Calculated properties

formula & space group & case & functional & calculated band gap [eV] & expt. \\
\hline
In$_8$N$_2$AsP$_3$Sb$_2$ & C2 & - & DFT-HSE06 & 0.33 & - \\
InGa3Al2N6 & C222 & -2% biaxial strain in the (001) plane & Hartree-Fock & 10.57 & - \\
hcp Rh & P63/mmc & - & DFT-PBEsol & 0.00 & Rh (phase not stated): band gap = 0 eV (a metal, no gap) \\
Ba$_2$FeCu$_3$Ga$_{10}$ & Cm & under an applied pressure of 7.5 GPa & DFT-r2SCAN & 0.00 & - \\